Relaxed structures from a DFT study of a free-standing (111) film of 2 cation layers cut from polar orthorhombic (Pca21) Hf0.5Zr0.5O2; polar axis c, Hf and Zr in alternate planes, with 4 × (O replaced by 2 F) on each face per 45 Å² cell

They can include metastable forms, forms that only their symmetry keeps from distorting, and reference structures, such as a clean host or a free molecule. Many lattices were held, and may come from another functional. Learned potentials proposed many of the starting structures, and made any amorphous part.

A film (16 F, 4 Hf, 8 O and 4 Zr atoms), relaxed in r2SCAN+rVV10:
32
Lattice="7.1419 0 0 3.5415 6.3552 0 0 0 23" pbc="T T F"
F 3.249 4.371 7.021
F 1.37 1.866 7.275
F 5.622 4.118 8.105
F 6.397 0.229 8.195
F 7.56 6.113 8.303
Zr 3.599 4.686 8.838
O 3.761 2.441 9.025
Zr 1.858 1.936 9.098
F 5.152 6.205 9.101
O 8.799 3.981 9.289
F 6.805 2.379 9.52
Hf 6.906 4.622 9.59
Hf 5.148 0.992 9.672
F 5.024 4.263 10.538
O 10.104 6.09 10.608
O 7.277 6.252 10.676
F 1.882 1.603 11.196
O 4.858 1.912 11.499
F 7.176 3.802 11.534
Hf 3.452 6.115 12.538
Zr 3.482 0.725 12.594
Zr 5.433 3.469 12.713
O 3.416 4.028 12.703
O 5.452 5.683 12.765
F 6.863 1.686 13.018
O 8.492 5.795 13.115
F 2.118 1.992 13.759
F 4.567 2.097 14.007
Hf 9.028 4.024 14.124
F 6.957 3.861 14.176
F 3.251 5.538 14.63
F 9.107 3.71 15.979
